## SrTeWO6 (P3), on the lattice of BaTeWO6
MS2 results
calculated electronic band gap: 3.09 eV

## Co6PtNi (C2/m), -2.4% uniaxial strain along [100]
PBEsol+DMFT results
calculated electronic band gap: 0.00 eV

## C4H6Cl10Ge4 (P-1, no. 2), on the lattice of C4H6Cl10Si4
DD-RSH-CAM results
calculated electronic band gap: 7.22 eV

## MoAgPt (Cmmm, no. 65)
BEEF-vdW results
calculated electronic band gap: 0.00 eV